Computed values

RPBE//rev-vdW-DF2 run on CH₃CHOH* on p-cymene-precovered Ru(0001) (0.6 cymene/nm²), 1.59 nm² cell, cymene: p-cymene (remark: the same calculation in rev-vdW-DF2 missed its lab check on clean surfaces; the clean surface's cell may differ in width) finished: change in adsorption energy from the clean surface (positive if weaker) = 0.13 eV